Within DFT (PBEsol), AsBaHMg (space group P4/nmm) (remark: without LO-TO splitting) is found to have a highest-frequency Γ mode without LO–TO splitting of 807 1/cm.